Calculated properties

- H solute at the Σ9 (114)[1-10] STGB in fcc Rh, interstitial, 0.82 solute atoms per nm²: r²SCAN shortest hydrogen-rhodium distance 1.82 Å, Q_Bader of solute H -0.12 e, grain boundary expansion relative to the clean boundary, measured along the boundary normal 0.01 Å